We ran r²SCAN on monoclinic Ca2Ba3Si2N6 (space group C2/c, no. 15) and found that its ρ is 4.69 g cm⁻³, its formation energy with respect to competing phases is -35 meV per atom and its cohesion energy is 4.95 eV per atom.
When monoclinic MgSbF5 (space group P2_1/c, no. 14) is calculated with r²SCAN, the ρ is 4.17 g cm⁻³, the formation energy with respect to competing phases is 39 meV per atom and the cohesion energy is 4.26 eV per atom.
When orthorhombic Nb2ZrH6 (space group Immm, no. 71) is calculated with r2SCAN+rVV10, the ρ is 6.36 g cm⁻³, the formation energy with respect to competing phases is 9 meV per atom, the cohesion energy is 4.13 eV per atom and the D(E_F) is 0.26 per eV per atom.
We ran r2SCAN+D4 on Ti3Se2S4 (space group P3m1) and found that its ρ is 3.88 g cm⁻³, its formation energy with respect to competing phases is 2 meV per atom and its D(E_F) is 0.11 per eV per atom.
When α-BaHfP2O8 is calculated with r²SCAN, the ρ is 4.70 g cm⁻³, the formation energy with respect to competing phases is -16 meV per atom and the cohesion energy is 6.26 eV per atom.
When C14 TiZn2 (space group P63/mmc) is calculated with r²SCAN, the ρ is 6.70 g cm⁻³, the formation energy with respect to competing phases is -53 meV per atom, the cohesion energy is 2.83 eV per atom and the D(E_F) is 0.47 per eV per atom.
We ran r2SCAN+rVV10 on monoclinic NbCuO3 (space group C2/m, no. 12) and found that its ρ is 5.11 g cm⁻³, its formation energy with respect to competing phases is 52 meV per atom and its cohesion energy is 6.03 eV per atom.
We ran HSEsol on cubic Cu3Nd3Sb4 (space group I-43d, no. 220) and found that its ρ is 8.25 g cm⁻³ and its formation energy with respect to competing phases is -47 meV per atom.
We ran r²SCAN on rhombohedral Zn3RuHo2 (space group R-3m, no. 166) and found that its ρ is 9.78 g cm⁻³, its formation energy with respect to competing phases is 5 meV per atom and its D(E_F) is 0.49 per eV per atom.
When monoclinic SnHgS3 (space group P2_1/m, no. 11) is calculated with r2SCAN+rVV10, the ρ is 5.85 g cm⁻³, the formation energy with respect to competing phases is 41 meV per atom and the cohesion energy is 3.06 eV per atom.
When orthorhombic barium monogermanide (BaGe) (space group Cmcm, no. 63) is calculated with r²SCAN, the ρ is 5.27 g cm⁻³, the formation energy with respect to competing phases is -30 meV per atom, the cohesion energy is 3.67 eV per atom and the D(E_F) is 0.22 per eV per atom.
When hexagonal TaSc3N4 (space group P6_3/mmc, no. 194) is calculated with r²SCAN, the ρ is 7.02 g cm⁻³, the formation energy with respect to competing phases is 6 meV per atom, the cohesion energy is 6.92 eV per atom and the D(E_F) is 0.06 per eV per atom.
We ran r²SCAN on cubic PtFe7N2 (space group Fm-3m, no. 225) and found that its ρ is 9.14 g cm⁻³, its formation energy with respect to competing phases is 11 meV per atom, its cohesion energy is 4.94 eV per atom and its D(E_F) is 0.38 per eV per atom.
We ran r2SCAN+U on orthorhombic VGa2O4 (space group Imma, no. 74) and found that its ρ is 5.78 g cm⁻³, its formation energy with respect to competing phases is 49 meV per atom and its D(E_F) is 0.04 per eV per atom.
We ran r2SCAN+rVV10 on orthorhombic Ba3Li4As4 (space group Immm, no. 71) and found that its ρ is 4.66 g cm⁻³, its formation energy with respect to competing phases is -7 meV per atom and its cohesion energy is 3.44 eV per atom.
When LaNbSi3 (space group I4mm) is calculated with r²SCAN, the ρ is 5.30 g cm⁻³, the formation energy with respect to competing phases is 414 meV per atom, the cohesion energy is 5.14 eV per atom and the D(E_F) is 0.59 per eV per atom.
When monoclinic Cu2Gd2As3O (space group P2_1/m, no. 11) is calculated with r²SCAN, the ρ is 7.93 g cm⁻³, the formation energy with respect to competing phases is 1 meV per atom, the cohesion energy is 4.80 eV per atom and the D(E_F) is 0.29 per eV per atom.
When ScZr4S8 (space group R-3m) is calculated with r²SCAN, the ρ is 3.99 g cm⁻³, the formation energy with respect to competing phases is 6 meV per atom, the cohesion energy is 5.77 eV per atom and the D(E_F) is 0.34 per eV per atom.
As measured, PbBi2Te4 (R-3m) has a density of 7.92 g/cm³ (trigonal). When rucklidgeite (PbBi2Te4) (space group R-3m) is calculated with vdW-DF3-opt2, the ρ is 7.83 g cm⁻³ and the formation energy with respect to competing phases is -4 meV per atom.
When orthorhombic CdCa3O4 (space group Pmmn, no. 59) is calculated with r²SCAN, the ρ is 3.84 g cm⁻³, the formation energy with respect to competing phases is 89 meV per atom and the cohesion energy is 4.99 eV per atom.
When hexagonal Pt5La (space group P6/mmm, no. 191) is calculated with r²SCAN, the ρ is 16.51 g cm⁻³, the formation energy with respect to competing phases is -109 meV per atom, the cohesion energy is 6.22 eV per atom and the D(E_F) is 0.66 per eV per atom.
When orthorhombic Mg2PbO4 (space group Imma, no. 74) is calculated with r²SCAN, the ρ is 6.16 g cm⁻³ and the cohesion energy is 4.61 eV per atom.
In experiments on InTe (I4/mcm), the density is 6.29 g/cm³ (298 K). We ran r²SCAN on cubic indium monotelluride (InTe) (space group Pm-3m, no. 221) and found that its ρ is 7.01 g cm⁻³, its formation energy with respect to competing phases is 376 meV per atom and its D(E_F) is 0.60 per eV per atom.
When rhombohedral In2Zr5C3 (space group R-3m, no. 166) is calculated with r²SCAN, the ρ is 6.90 g cm⁻³, the formation energy with respect to competing phases is 0 meV per atom, the cohesion energy is 6.48 eV per atom and the D(E_F) is 0.24 per eV per atom.
We ran r²SCAN on monoclinic VTiCrTe4 (space group Cm, no. 8) and found that its ρ is 6.19 g cm⁻³, its formation energy with respect to competing phases is 22 meV per atom, its cohesion energy is 3.77 eV per atom and its D(E_F) is 0.25 per eV per atom.
We ran r²SCAN on Sc7Ir2Te2 (space group Imm2) and found that its ρ is 6.53 g cm⁻³, its formation energy with respect to competing phases is 6 meV per atom, its cohesion energy is 5.25 eV per atom and its D(E_F) is 0.57 per eV per atom.
When monoclinic AlCu2La2 (space group C2/c, no. 15) is calculated with r²SCAN, the ρ is 6.36 g cm⁻³, the formation energy with respect to competing phases is 17 meV per atom, the cohesion energy is 4.13 eV per atom and the D(E_F) is 0.67 per eV per atom.
When monoclinic Mg6Se5S (space group C2/m, no. 12) is calculated with r²SCAN, the ρ is 3.96 g cm⁻³, the formation energy with respect to competing phases is 16 meV per atom and the cohesion energy is 3.65 eV per atom.
When tetragonal In7ZnBa2 (space group P-4m2, no. 115) is calculated with r2SCAN+rVV10, the ρ is 6.66 g cm⁻³, the formation energy with respect to competing phases is 22 meV per atom, the cohesion energy is 2.94 eV per atom and the D(E_F) is 0.30 per eV per atom.
As measured, Mg2Si (Fm-3m) has a density of 1.94 g/cm³ (cubic, 298 K). When β-magnesium silicide is calculated with r²SCAN, the ρ is 2.00 g cm⁻³, the formation energy with respect to competing phases is -85 meV per atom and the cohesion energy is 2.90 eV per atom.
We ran r2SCAN+rVV10 on Co2ZnSn (space group Fm-3m) and found that its ρ is 9.57 g cm⁻³, its formation energy with respect to competing phases is 87 meV per atom, its cohesion energy is 3.72 eV per atom and its D(E_F) is 0.39 per eV per atom.
When NdCu3S3 (space group R-3) is calculated with HSE06, the ρ is 5.47 g cm⁻³ and the formation energy with respect to competing phases is 6 meV per atom.